Computed values

With hybrid DFT (HSE06), we obtain for La$_{4}$Al$_{2}$O$_{9}$ in P2$_{1}$/c a computed electronic band gap of 5.8 eV.